Simulation summary

A Zn atom (bonded to 5 O; 3.59 Å from the defect) at interstitial H (charge -1; as a hydroxyl; nearest metals In at 2.5 Å, Ga at 2.5 Å, Ga at 2.6 Å, Zn at 2.6 Å and In at 3.1 Å) in low-density amorphous structure of InGaZnO4 at 5.53 grams per cubic centimetre was studied in r2SCAN meta-GGA (remark: not checked against measurements; a learned potential made the glass; metals trap two of the electrons, and in HSE06 such forms are almost never as stable as charge +1; includes a lasting rearrangement of the glass; without the cell's charged background, about 0.2 eV higher per unit of positive charge; with the core hole its sign may differ), where its initial-state Zn 1s binding energy relative to the average for zinc in the defect-free film equals -0.26 eV and its initial-state ΔBE(Zn 1s) vs. the same atom without the defect equals 0.03 eV.
Within HSE06 ΔSCF on r2SCAN+rVV10 geometries, an O atom (in C2H4O2; bonded to C, and to Si of the surface) of reacted acetic acid (turned into C3H7O2 (with CH3 from the slab, on Si)) on amorphous SiO2 with 2.1 OSiMe3 and 2.1 OH per nm² (0.69 nm⁻² coverage) (remark: not checked against measurements; one small patch, and a learned potential made the glass; the surface is metastable, as it has a lower form; other products may be lower) is found to have an O 1s binding energy shift relative to O bonded to C in gas-phase AcOH of -1.69 eV.
Within PBE0-D3(BJ)//ωB97X-D3(BJ), the gas-phase ligand exchange Ru(CH3)Cp(CO)2 + Si2H6 → RuHCp(CO)2 + CH3SiH2SiH3 (remark: not checked against measurements; part of the path wasn't followed, so the barrier may be higher) is found to have a H(TS) − H(separated reactants) at 298 K on the singlet (S = 0) surface of 164.3 kJ/mol.
Within HISS, S on O's site near the interface of amorphous Al2O3 on monolayer MoS2 (within a-Al2O3, 1.0 Å beyond interface 1, first shell of 3 Al) (remark: one site in one model; shallow levels aren't counted; includes a wider rearrangement of the stack) is found to have a stable charge state with the Fermi level at the VBM of monolayer MoS2 of 2 e and a net charge of the most stable defect state when the Fermi level is aligned with the CBM of the MoS2 monolayer of 0.00 e.